First-principles data

At the HSE06+BSE level, YAlCl6 (C2, #5) shows a binding energy Eb of the lowest-energy direct exciton of 1.453 eV, a spectral position of the lowest-energy bright exciton of 4.761 eV and a 589 nm refractive index with excitonic contributions included of 1.889.
According to HSE06+BSE, Ba2SnF8 (C2/m, #12) has a binding energy Eb of the lowest-energy direct exciton of 1.684 eV, a spectral position of the lowest-energy bright exciton of 5.344 eV and a 589 nm refractive index with excitonic contributions included of 1.533.
At the HSE06+BSE level, lithium rubidium sulfate (F-43m, #216) (in the unit cell of CsLiSO4) shows a binding energy Eb of the lowest-energy direct exciton of 1.438 eV and a 589 nm refractive index with excitonic contributions included of 1.541.
At the HSE06+BSE level, silver metavanadate (Cm, #8) shows a binding energy Eb of the lowest-energy direct exciton of 0.944 eV and a spectral position of the lowest-energy bright exciton of 2.573 eV.